DFT results

| Formula | Space group | Method | Result |
|---|---|---|---|
| rhombohedral Hg4PbSe2Te3 | R3m | MACE-MPA-0 (machine-learned potential) | volume 36.6 Å³ per atom |
| monoclinic Be4Li2NaKSbP3 | Cm | PBE0 | theoretical band gap 1.87 eV |
| rhombohedral HfZnN2 | R-3m | DFT (PBEsol) | static dielectric constant 68.5 |
| orthorhombic BaAsF | Cmcm | HSE06 hybrid DFT | shear modulus (Hill average) 25.30 GPa; Young's modulus (Hill average) 64.20 GPa; Poisson's ratio (Hill average) 0.269; longitudinal speed of sound in a polycrystal 3.897 km/s; transverse speed of sound in a polycrystal 2.192 km/s; elastic Debye temperature 250.7 K |